Formula & Space group & Functional & Mean atomic volume [Å³ per atom] \\
\hline
Pu$_3$PaNa$_4$S$_8$ & R$\bar{3}$m, no. 166 & r²SCAN & 23.9 \\
C$_{24}$H$_{32}$N$_8$O$_6$S$_2$ & P$\bar{1}$, no. 2 & r2SCAN+rVV10 & 9.4 \\
anti-NiAs-type rhodium monoboride & - & r²SCAN & 10.1 \\
Ce$_2$BaO$_4$ & Pnma, no. 62 & r2SCAN+U & 17.5 \\